First-principles data

manganese iron oxide (MnFeO3) (space group R3, rhombohedral) by r²SCAN -> magnetic moment 0.3 μB/atom
Cu4(SO4)Te (space group P1, triclinic) by r²SCAN+rVV10 (remark: the magnetic order is undecided) -> magnetic moment 0.0 μB/atom
Al2O3(CO2) (space group P6_3/mmc, hexagonal) by r²SCAN+rVV10 -> magnetic moment 0.0 μB/atom
GaSi2Sb (space group Pmn2_1, orthorhombic) by r²SCAN+rVV10 -> magnetic moment 0.0 μB/atom